1. LiY₂AuO₂Te₂ (P4̄m2), +0.8% uniaxial strain along [100]: DFT (PBEsol) volume 19.2 Å³ per atom